First-principles data

| formula | space group | case | functional | remark | result |
|---|---|---|---|---|---|
| amorphous InGaZnO_x (In/Ga/Zn molar ratio 4/2/3) | - | In atom (bonded to 5 O at 2.02 to 2.20 Å), quenched, defect-free, sample ID 1 | LAK on r2SCAN geometries | such values missed their lab check, which had only other elements; a learned potential made the glass | ¹¹⁵In C_Q -149 MHz |
| monoclinic HfO₂ | - | P at the O position, 3-fold Hf-coordinated O site, mean distance 2.08 Å, total magnetic moment 1 μB for q = +2 and 0 μB for q = +1, metastable configuration for q = +1 | DFT-HSE06 | it has rearranged away from the named sites; one charge is never the lowest (negative U); such values missed their lab check | FWHM at 0 K of the luminescence from electron capture by a centre of charge +2 0.50 eV |
| gas-phase dissociative electron attachment e⁻ + tBuNH2 → tBu + NH2⁻ | - | parent molecule: tert-butylamine | ωB97M-V//ωB97X-D3(BJ) | not checked against measurements | reaction threshold energy from thermochemistry at 0 K 2.92 eV |
| alpha-Al2O3 | R-3c | Mo on Al's site, neutral, 3 unpaired electrons, averaged over directions | PBEsol (partly with r2SCAN force constants) + T-matrix and Boltzmann transport | the same calculation in r2SCAN missed its lab check; leaves out scattering by the defect's spin or reorientation | phononic thermal conductivity at room temperature with 1 × 10¹⁷ defects per cubic centimeter 36.4 W/(m·K); lattice thermal conductivity at room temperature for a defect concentration of 1 × 10¹⁸ cm⁻³ 36.3 W/(m·K); lattice thermal conductivity at room temperature for a defect concentration of 1 × 10¹⁹ cm⁻³ 35.1 W/(m·K); κ_latt(300 K) at a defect concentration of 1×10²⁰ cm⁻³ 28.4 W/(m·K); 300 K lattice thermal conductivity at a defect density of 1E21 cm-3 15.1 W/(m·K) |
| gas-phase reaction ZnHI → ZnH + I | - | - | a collision-limit estimate on r2SCAN-D4//PBE0-D3(BJ) | not checked against measurements | upper-limit estimate of log10(k∞ / s⁻¹) at T = 200 °C -20.2; upper-limit estimate of log10(k∞ / s⁻¹) at T = 300 °C -13.9; upper-limit estimate of log10(k∞ / s⁻¹) at T = 400 °C -9.5 |
| oxygen vacancy containing a single hydrogen atom, low-density amorphous InGaZnO₄, 5.53 g/cc | - | 24 sampled electron trap sites, EF at the CBM | HISS | a learned potential made the glass; not checked against measurements | percentage of sites whose stable charge state is +1 71 %; percentage of sites whose stable charge state is -1 29 % |
| gas-phase ion-pair formation e⁻ + ZnH(SMe) → ZnH⁺ + SMe⁻ + e⁻ | - | - | B2GP-PLYP-D3(BJ)//ωB97X-D3(BJ) | not checked against measurements | reaction threshold energy from thermochemistry at 0 K 9.47 eV |
| non-crystalline SiO₂ | - | one Ar atom, at the saddle point of the hop through one cell's limiting aperture, a ring window of 7 Si and 7 O atoms, centered 2.08 Å from the closest atom of the undeformed glass, nearest contact Ar–O 2.70 Å | r2SCAN+rVV10 | a learned potential made the glass | net atomic charge on Ar (Bader) -0.01 e; maximum displacement d_max of any glass atom 0.69 Å; energy cost of deforming the glass 0.49 eV |